Simulation summary

When the gas-phase reaction GaCl(OiPr)2 → Ga(OiPr)2 + Cl is calculated with a collision-limit estimate on ωB97M-V//PBE0-D3(BJ) (remark: not checked against measurements), the upper bound on log10(k∞/s⁻¹) at 200 °C is -30.1, the upper bound on log10(k∞/s⁻¹) at 300 °C is -21.9 and the upper bound on log10(k∞/s⁻¹) at 400 °C is -16.2. We ran a collision-limit estimate on CCSD(T)//PBE0-D3(BJ) on the gas-phase reaction SnMe3(NEtMe) → SnMe3 + NEtMe (remark: not checked against measurements) and found that its upper bound on log10(k∞/s⁻¹) at 200 °C is -10.4, its upper bound on log10(k∞/s⁻¹) at 300 °C is -5.2 and its upper bound on log10(k∞/s⁻¹) at 400 °C is -1.5. When the gas-phase reaction Si(iBu)(OMe)3 → Si(OMe)3 + iBu is calculated with a collision-limit estimate on CCSD(T)//PBE0-D3(BJ) (remark: not checked against measurements), the upper bound on log10(k∞/s⁻¹) at 200 °C is -22.8, the upper bound on log10(k∞/s⁻¹) at 300 °C is -15.2 and the upper bound on log10(k∞/s⁻¹) at 400 °C is -9.9. We ran a collision-limit estimate on ωB97M(2)//PBE0-D3(BJ) on the gas-phase reaction [Mg(OEt)2]2 → 2 Mg(OEt)2 (remark: not checked against measurements) and found that its upper bound on log10(k∞/s⁻¹) at 200 °C is -11.6, its upper bound on log10(k∞/s⁻¹) at 300 °C is -6.1 and its upper bound on log10(k∞/s⁻¹) at 400 °C is -2.2. When the gas-phase reaction W(vtms)(CO)5 → W(vtms)(CO)4 + CO (vtms: vinyltrimethylsilane) is calculated with a collision-limit estimate on ωB97M-V//PBE0-D3(BJ) (remark: not checked against measurements), the upper bound on log10(k∞/s⁻¹) at 200 °C is 4.0, the upper bound on log10(k∞/s⁻¹) at 300 °C is 6.4 and the upper bound on log10(k∞/s⁻¹) at 400 °C is 8.0. We ran a collision-limit estimate on ωB97M(2)//PBE0-D3(BJ) on the gas-phase reaction GaH2(hmds) → GaH2 + hmds (hmds: bis(trimethylsilyl)amido) (remark: not checked against measurements) and found that its upper bound on log10(k∞/s⁻¹) at 200 °C is -26.4, its upper bound on log10(k∞/s⁻¹) at 300 °C is -18.5 and its upper bound on log10(k∞/s⁻¹) at 400 °C is -13.0. We ran a collision-limit estimate on PBE0-D3(BJ) on the gas-phase reaction ZrCp2(OtBu)2 → ZrCp2(OtBu) + OtBu (remark: not checked against measurements) and found that its upper bound on log10(k∞/s⁻¹) at 200 °C is -21.2, its upper bound on log10(k∞/s⁻¹) at 300 °C is -13.9 and its upper bound on log10(k∞/s⁻¹) at 400 °C is -8.7. When the gas-phase reaction [BH2Me]2 → 2 BH2Me is calculated with a collision-limit estimate on PBE0-D3(BJ) (remark: not checked against measurements), the upper bound on log10(k∞/s⁻¹) at 200 °C is 2.4, the upper bound on log10(k∞/s⁻¹) at 300 °C is 5.4 and the upper bound on log10(k∞/s⁻¹) at 400 °C is 7.4. When the gas-phase reaction Fe(CO)4(PEt3) → Fe(CO)4 + PEt3 is calculated with a collision-limit estimate on CCSD(T)//PBE0-D3(BJ) (remark: not checked against measurements; a ground state's spin is unsure; a large T1 diagnostic), the upper bound on log10(k∞/s⁻¹) at 200 °C is -6.4, the upper bound on log10(k∞/s⁻¹) at 300 °C is -1.6 and the upper bound on log10(k∞/s⁻¹) at 400 °C is 1.8. We ran a collision-limit estimate on PBE0-D3(BJ) on the gas-phase reaction InHI2 → InI2 + H (remark: not checked against measurements) and found that its upper bound on log10(k∞/s⁻¹) at 200 °C is -11.2, its upper bound on log10(k∞/s⁻¹) at 300 °C is -6.3 and its upper bound on log10(k∞/s⁻¹) at 400 °C is -2.9. We ran a collision-limit estimate on ωB97M(2)//PBE0-D3(BJ) on the gas-phase reaction MnCp(CO)2(N2) → MnCp(CO)(N2) + CO (remark: not checked against measurements; far from the other functionals) and found that its upper bound on log10(k∞/s⁻¹) at 200 °C is -11.4, its upper bound on log10(k∞/s⁻¹) at 300 °C is -6.1 and its upper bound on log10(k∞/s⁻¹) at 400 °C is -2.4. We ran a collision-limit estimate on ωB97M(2)//PBE0-D3(BJ) on the gas-phase reaction IrCp(CO)(PH3) → IrCp(CO) + PH3 (remark: not checked against measurements; a ground state's spin is unsure) and found that its upper bound on log10(k∞/s⁻¹) at 200 °C is -10.3, its upper bound on log10(k∞/s⁻¹) at 300 °C is -5.3 and its upper bound on log10(k∞/s⁻¹) at 400 °C is -1.8. When the gas-phase reaction Ti(NMe2)3(OCH2CF3) → Ti(NMe2)3 + OCH2CF3 is calculated with a collision-limit estimate on r2SCAN-D4//PBE0-D3(BJ) (remark: not checked against measurements), the upper bound on log10(k∞/s⁻¹) at 200 °C is -30.1, the upper bound on log10(k∞/s⁻¹) at 300 °C is -21.3 and the upper bound on log10(k∞/s⁻¹) at 400 °C is -15.2. We ran a collision-limit estimate on ωB97M(2)//PBE0-D3(BJ) on the gas-phase reaction Sr(OtBu)2 → Sr(OtBu) + OtBu (remark: not checked against measurements) and found that its upper bound on log10(k∞/s⁻¹) at 200 °C is -24.3, its upper bound on log10(k∞/s⁻¹) at 300 °C is -16.9 and its upper bound on log10(k∞/s⁻¹) at 400 °C is -11.7. When the gas-phase reaction AlCl2Br → AlClBr + Cl is calculated with a collision-limit estimate on r2SCAN-D4//PBE0-D3(BJ) (remark: not checked against measurements), the upper bound on log10(k∞/s⁻¹) at 200 °C is -34.7, the upper bound on log10(k∞/s⁻¹) at 300 °C is -25.7 and the upper bound on log10(k∞/s⁻¹) at 400 °C is -19.4. When the gas-phase reaction Pd(allyl)2 → Pd(allyl) + allyl is calculated with a collision-limit estimate on ωB97M(2)//PBE0-D3(BJ) (remark: not checked against measurements), the upper bound on log10(k∞/s⁻¹) at 200 °C is -14.8, the upper bound on log10(k∞/s⁻¹) at 300 °C is -8.6 and the upper bound on log10(k∞/s⁻¹) at 400 °C is -4.3. When the gas-phase reaction [La(OEt)3]2 → 2 La(OEt)3 is calculated with a collision-limit estimate on ωB97M(2)//PBE0-D3(BJ) (remark: not checked against measurements), the upper bound on log10(k∞/s⁻¹) at 200 °C is -3.1, the upper bound on log10(k∞/s⁻¹) at 300 °C is 1.3 and the upper bound on log10(k∞/s⁻¹) at 400 °C is 4.5. We ran a collision-limit estimate on ωB97M(2)//PBE0-D3(BJ) on the gas-phase reaction BH3(PH3) → BH3 + PH3 (remark: not checked against measurements) and found that its upper bound on log10(k∞/s⁻¹) at 200 °C is 6.9, its upper bound on log10(k∞/s⁻¹) at 300 °C is 8.6 and its upper bound on log10(k∞/s⁻¹) at 400 °C is 9.9. We ran a collision-limit estimate on ωB97M(2)//PBE0-D3(BJ) on the gas-phase reaction SiMe3(StBu) → SiMe3 + StBu (remark: not checked against measurements) and found that its upper bound on log10(k∞/s⁻¹) at 200 °C is -22.2, its upper bound on log10(k∞/s⁻¹) at 300 °C is -15.0 and its upper bound on log10(k∞/s⁻¹) at 400 °C is -9.8. When the gas-phase reaction AlBr3(NH2Me) → AlBr3 + MeNH2 is calculated with a collision-limit estimate on r2SCAN-D4//PBE0-D3(BJ) (remark: not checked against measurements), the upper bound on log10(k∞/s⁻¹) at 200 °C is -0.4, the upper bound on log10(k∞/s⁻¹) at 300 °C is 2.9 and the upper bound on log10(k∞/s⁻¹) at 400 °C is 5.1. When the gas-phase reaction ZrMeCl3 → ZrCl3 + Me is calculated with a collision-limit estimate on CCSD(T)//PBE0-D3(BJ) (remark: not checked against measurements), the upper bound on log10(k∞/s⁻¹) at 200 °C is -14.4, the upper bound on log10(k∞/s⁻¹) at 300 °C is -8.9 and the upper bound on log10(k∞/s⁻¹) at 400 °C is -5.0. We ran a collision-limit estimate on PBE0-D3(BJ) on the gas-phase reaction CoCp(vtms)(CO) → CoCp(CO) + SiMe3(vinyl) (vtms: vinyltrimethylsilane) (remark: not checked against measurements; at the collision or kT/h limit) and found that its upper bound on log10(k∞/s⁻¹) at 400 °C is 13.1. We ran a collision-limit estimate on PBE0-D3(BJ) on the gas-phase reaction Si(NMe2)3(OH) → Si(NMe2)2(OH) + NMe2 (remark: not checked against measurements) and found that its upper bound on log10(k∞/s⁻¹) at 200 °C is -23.0, its upper bound on log10(k∞/s⁻¹) at 300 °C is -15.4 and its upper bound on log10(k∞/s⁻¹) at 400 °C is -10.1. We ran a collision-limit estimate on r2SCAN-D4//PBE0-D3(BJ) on the gas-phase reaction YF3 → YF2 + F (remark: not checked against measurements) and found that its upper bound on log10(k∞/s⁻¹) at 200 °C is -53.9, its upper bound on log10(k∞/s⁻¹) at 300 °C is -41.5 and its upper bound on log10(k∞/s⁻¹) at 400 °C is -32.8.